Within GFN1-xTB (tight binding), Pt3Se4 [R-3m] is found to have a density of states within about 0.4 eV of the Fermi energy of 0.549 states/eV per atom.

C substituting for N (next to 3 Mo and 3 W) in TaW2MoN4 [P-6m2] (1 in 16) was studied in GGA-PBEsol, where its density of states within about 0.4 eV of the Fermi energy equals 0.299 states/eV per atom.

Within HISS, neutral interstitial indium in RuIn2 [P4/mmm] (periodic cell with 24 atoms) is found to have a density of states within about 0.4 eV of the Fermi energy of 0.369 states/eV per atom.

Within optPBE-vdW, a neutral yttrium vacancy defect (next to 4 Ge and 8 Zn) in Y2Zn3Ge [Fmmm] (periodic cell with 36 atoms) is found to have a density of states within about 0.4 eV of the Fermi energy of 0.525 states/eV per atom.

Within GGA-PBEsol, an indium atom occupying a palladium lattice site in PdCo3SiGe3 [Cm] (1 of 4 replaced) is found to have a density of states within about 0.4 eV of the Fermi energy of 0.561 states/eV per atom.

Neutral zinc on the titanium site in MgTi2Pt2CuZn2 [P-4m2] (periodic cell with 32 atoms) was studied in r²SCAN, where its density of states within about 0.4 eV of the Fermi energy equals 0.519 states/eV per atom.

Within optB86b-vdW, a molybdenum atom occupying a tungsten lattice site (next to 8 Nb) in ordered Ta0.25Nb0.75W [Pmmm] (doped with 25% molybdenum) is found to have a density of states within about 0.4 eV of the Fermi energy of 0.721 states/eV per atom.

Within rev-vdW-DF2, Pt substituting for Al in Mo3Al2C [P4132] (12.5% Pt) (remark: doubtful: the cells may differ in a second way, such as a distortion that only some of them made, so their differences needn't come from the stated change) is found to have a density of states within about 0.4 eV of the Fermi energy of 0.625 states/eV per atom.

A rhodium atom occupying a cobalt lattice site in NbCoB2 [Pnma] (1 of 8 replaced) was studied in AM05, where its density of states within about 0.4 eV of the Fermi energy equals 0.541 states/eV per atom.

Y4Zn3Ga [R-3m] was studied in r²SCAN-L, where its density of states within about 0.4 eV of the Fermi energy equals 0.754 states/eV per atom.

Within DFT-LDA, ZrTiGe [Ima2] is found to have a density of states within about 0.4 eV of the Fermi energy of 0.717 states/eV per atom.

Neutral interstitial platinum in TiPt3Si6 [P3m1] (periodic cell with 30 atoms) was studied in DFT-LDA, where its density of states within about 0.4 eV of the Fermi energy equals 0.359 states/eV per atom.